DFT results

Within MACE-MPA-0 (machine-learned potential), Hf3TaN4 (space group Pmm2) is found to have a cell volume per atom of 11.4 Å³/atom. Within r2SCAN+D3(BJ), SnBr4 (space group P-43m) (remark: without LO-TO splitting) is found to have a highest optical phonon frequency at Γ of 265 cm⁻¹.